{"compound": "short-circuited W(110)/wurtzite Al₀.₆₇Sc₀.₃₃N(0001)/W(110) capacitor", "system": "8 cation planes thick, ordered alloy with zigzag chains of the rarer cation, bcc W strained to fit the film, abrupt single-domain model, with 1/3 N added for each outermost cation at its top interface, polarized toward the top interface, at the interface that the polarization points away from", "method": "r²SCAN+rVV10", "remark": "not checked against measurements", "areal number density of film Sc to electrode W contacts [per nm²]": 15.7, "min. contact length (film Sc to electrode W) [angstrom]": 2.70, "mean contact distance d(Sc_film–W_electrode) [angstrom]": 3.31}